Simulation summary

crystal; case; measured; theory; remark; result
polar orthorhombic (Pca21) HfO2 with In on 6.25% of the cation sites and compensating vacancies on 1.56% of the O sites; (001) film at 0% biaxial strain, one quasi-random Hf30In2O63 cell, single domain, axis 1 the long one and 3 along the polarization as counted from fluorite; -; PBEsol; not checked against measurements; d33,f along the film normal -2.96 pm/V
the reaction Ru(cyclo[CCHCHCHCHCH])* → Ru* + cyclo[CCHCHCHCHCH]* on Al-terminated RuAl(100); -; -; optB88-vdW//rev-vdW-DF2; this method puts whole depositions too far uphill; energy of reaction with all species adsorbed separately 0.59 eV
bare Mo(110) versus α-cristobalite SiO2(101) with 4.9 NH2 per nm²; "initial uptake of MoCl5 after the inhibitor aniline (100 Pa; a layer with a one-molecule gap in each cell wherever it stays), p_precursor = 10 Pa"; -; transition-state theory on r2SCAN+rVV10 (no better than guessing on published processes); "this method missed its lab check on sticking probabilities; first steps on ideal surfaces, not a film's selectivity; the slab has a lower form; this approach missed its lab check on selectivity; uptake on Mo(110) may be too high"; "log10 of the uptake rate on Mo(110) over that on aminated cristobalite (250 °C) 0.0; log10 of the uptake rate on Mo(110) over that on aminated cristobalite (400 °C) 0.0; log10 of the uptake rate on Mo(110) over that on aminated cristobalite (550 °C) 0.1"
the reaction NH3* → NH2* + H* on Ru(0001) precovered with 1.3 dmpd per nm²; 1.59 nm² cell, dmpd: 2,4-dimethylpentadienyl; -; optB88-vdW//rev-vdW-DF2; the same calculation in rev-vdW-DF2 missed its lab check on clean surfaces' barriers; "energy barrier for the surface reaction from the adsorbed initial state 1.16 eV; reverse barrier height, Eb,rev, from products at infinite separation on the surface 1.39 eV"
C2H4 adsorbed on Si-terminated PtSi(011) (axes b < a < c); -; -; detailed balance with unit sticking on optB88-vdW//rev-vdW-DF2; the same calculation in rev-vdW-DF2 missed its lab check on binding energies; "log10 of the rate constant for desorption in s⁻¹ at 200 °C -0.9; log10 of the rate constant for desorption in s⁻¹ at 300 °C 2.2; log10 of the rate constant for desorption in s⁻¹ at 400 °C 4.4"
dissociative electron ionisation of an isolated NbO2F molecule into NbO2⁺, atomic fluorine and 2 outgoing electrons; -; -; B2GP-PLYP-D3(BJ)//ωB97X-D3(BJ); not checked against measurements; reaction threshold energy from thermochemistry at 0 K 13.74 eV
cadmoselite (CdSe); Co incorporated on the Cd sublattice; CdSe (P63mc): defect level above the valence band 0.22 eV (for Co, donor (0/+), substitutional on cation site), defect level above the valence band 0.15 eV (for Co, single donor (0/+)); r2SCAN+rVV10 with HSE06 band edges; "spin-orbit coupling matters here, and is left out; less sure for a partly filled d or f shell; a charge may not be stable; this method missed its lab check"; "(+/0) thermodynamic transition level above the valence band edge 0.03 eV; (+/0) thermodynamic transition level below the conduction band edge 1.56 eV"
L12 TiPd3; r2SCAN lattice parameters and atomic positions; -; r2SCAN + SOC; -; "ballistic-limit conductance per cross-sectional area, current crossing the (001) plane 0.232 ×10¹⁵ S/m²; ballistic-limit conductance per cross-sectional area, current crossing the (110) plane 0.237 ×10¹⁵ S/m²; ballistic-limit conductance per cross-sectional area, current crossing the (111) plane 0.236 ×10¹⁵ S/m²"
SiO2 on Si(111); "Si atom (bonded to 4 Si at 2.34 to 2.37 Å; 1.5 Å into the Si from the interface) in a stack"; -; HSE06; one small model of the interface; Si IAO charge (ground state) -0.14 e
gas-phase dissociative electron attachment e⁻ + TiMeF3 → TiF3⁻ + CH3; -; -; B2GP-PLYP-D3(BJ)//ωB97X-D3(BJ); not checked against measurements; reaction threshold energy from thermochemistry at 0 K 1.51 eV
amorphous Ga-Zn mixed oxide with a molar Ga-to-Zn ratio of 5:1; "O atom (bonded to 4 Ga; to 3 Ga without the defect; 3.41 Å from the defect) at an O vacancy holding one H (charge -1; as H on metal; the missing O was bonded to 3 Ga; nearest metals Ga at 1.5 Å, Ga at 1.7 Å, Ga at 1.9 Å, Ga at 3.3 Å and Ga at 3.5 Å)"; -; r²SCAN; "not checked against measurements; a learned potential made the glass; metals trap two of the electrons, and in HSE06 such forms are almost never as stable as charge +1; without the cell's charged background, about 0.2 eV higher per unit of positive charge; with the core hole its sign may differ"; "initial-state chemical shift of the O 1s binding energy from its mean in the defect-free film -0.37 eV; initial-state O 1s core-level shift (CLS) from the same atom's binding energy in the pristine structure -0.07 eV"
glassy phosphosilicate network of composition Si32P4O74 with 0.125 P atoms per Si; reaction P-O + H2O → P-OH + H-O of one molecule with one P-O bond, for cleavage of one typical 1.54 Å bond between the P under attack (bound to 4 O) and the departing O (bound to 1 P and 1 Si, bond angle 157°); -; PBE0-D3(BJ) on r2SCAN+rVV10 geometries; "the glass is a bond-switching model; the highest of 2 saddles; the H passes by way of another atom; a higher saddle may lie on the way"; calculated Γ-point band gap of the cell at the transition state 7.38 eV
gaseous GaMe2(Me-amd); name: (N,N'-dimethylacetamidinato)dimethylgallium; -; ωB97M-V//ωB97X-D3(BJ); -; "proportion of N 2p character in the vertically ionised molecular orbital 87 %; proportion of H 1s character in the vertically ionised molecular orbital 10 %; r.m.s. radius of the orbital that loses an electron on vertical ionisation 1.8 angstrom"
HCl adsorbed on Si0.5Ge0.5(100)-(2×1), with one Cl on each dimer atom; coverage 0.82 per nm², intact; -; RPA@PBEsol//r2SCAN+rVV10; "not checked against measurements; one random arrangement of the alloy"; adsorption energy, defined as E(adsorbate/surface) − E(surface) − E(free adsorbate) -0.12 eV
wurtzite Al0.75Sc0.25N(0001) capacitor with Ti-terminated TiB2(0001) electrodes under short-circuit boundary conditions; film thickness: 8 cation planes, alloy order: zigzag minority-cation chains, electrodes: AlB2-type TiB2 strained to the film, interfaces: abrupt, single domain; -; PBEsol with a finer k-mesh on r2SCAN+rVV10 geometries; "the same calculation in HSE06 missed its lab check; the electrode is strained by up to 6.8%"; "electron barrier Φe at the interface with negative bound polarization charge 1.00 eV; φBn at the interface where P points from the film into the electrode 1.37 eV; EF − EV at the interface that the polarisation points away from 2.65 eV; Φp (P pointing toward the interface) 2.28 eV"
amorphous In-Ga mixed oxide with a molar In-to-Ga ratio of 1:1; O atom (bonded to 1 In and 2 Ga at 1.83 to 2.07 Å), defect-free quenched configuration #2; -; r²SCAN; "such values missed their lab check; a learned potential made the glass"; "nuclear quadrupole coupling constant C_Q of ¹⁷O 5.72 MHz; asymmetry ηQ of the quadrupole coupling tensor 0.18"
bare α-Al2O3 (0001) substrate; "surface Al atom (bonded to 3 O, and to N of the adsorbate; 0.4 Å above the adsorbate-free surface's top heavy atom) beside intact adsorbed trisilylamine, adsorbate coverage of 0.73 per nm²"; -; HSE06 ΔSCF on r2SCAN+rVV10 geometries; "its lab check passed, but had no case like this; at best metastable, as a reacted form is lower"; Al 2p3/2 binding energy shift relative to the substrate peak 0.03 eV
RhH(PF3)4(a) → RhH(PF3)3(a) + PF3(a) on phosphorus-precovered rhodium (111) at 5.1 P nm⁻²; periodic surface cell of 1.57 square nanometres; -; rev-vdW-DF2; "this method missed its lab check on clean surfaces' barriers; it binds differently on the clean surface; the clean surface's cell may differ in width; the clean surface's value is doubtful"; ΔΔE_TS (covered − clean, each vs. gas phase) 1.63 eV
amorphous In-Zn mixed oxide with a molar In-to-Zn ratio of 1:1; "O atom (bonded to 2 In and 2 Zn; 3.02 Å from the defect) at an O vacancy holding one H (charge +1; as H on metal; the missing O was bonded to 3 In and 1 Zn; nearest metals In at 2.0 Å, In at 2.3 Å, In at 2.5 Å, Zn at 2.6 Å and Zn at 2.6 Å)"; -; HSE06 on r2SCAN geometries; "such values missed their lab check; a learned potential made the glass"; nuclear quadrupole coupling constant C_Q of ¹⁷O -2.20 MHz
amorphous In-Zn mixed oxide with a molar In-to-Zn ratio of 1:5; "O atom (bonded to 1 In and 3 Zn; 3.20 Å from the defect) at an O vacancy (charge 0; the missing O was bonded to 3 In; nearest metals In at 1.8 Å, In at 1.9 Å, In at 2.3 Å, Zn at 3.1 Å and Zn at 3.2 Å)"; -; LAK on r2SCAN geometries; "such values missed their lab check; a learned potential made the glass"; nuclear quadrupole coupling constant C_Q of ¹⁷O 1.83 MHz
the reaction Co(Me-amd)2* → Co(CH3NC(CH2)NCH3)(Me-amd)* + H* on Si-terminated CoSi2(111); Me-amd: N,N'-dimethylacetamidinate; -; rev-vdW-DF2; this method puts whole depositions too far uphill; energy of reaction with all species adsorbed separately -0.29 eV
isolated Cu⁰–Bi⁰ atom pair; vs. Ecm, classical scattering on the repulsive part of V(r), lowest state found; -; scalar-relativistic PBE0; not checked against measurements; "momentum-transfer cross section at 100 eV 4.75 Å²; momentum-transfer cross section at 300 eV 3.09 Å²; momentum-transfer cross section at 1000 eV 1.74 Å²; momentum-transfer cross section at 3000 eV 0.966 Å²"
bare (100) face of TiN; "bis(ethylcyclopentadienyl)ruthenium adsorbed on a full inhibitor layer of pivalic acid (bound by tBuCOOH → C5H9O2* + ½ H2; 3.9 per nm²), less one molecule per cell,, 1.78 nm² periodic slab model"; -; r2SCAN+rVV10; "not checked against measurements; its electronic state is in doubt"; E_ads of the molecule (negative = bound) -0.62 eV
the gas-phase dissociative electron attachment e⁻ + AsH(NH2) → AsH + NH2⁻; -; -; PBE0-D3(BJ)//ωB97X-D3(BJ); not checked against measurements; reaction threshold energy from thermochemistry at 0 K 2.20 eV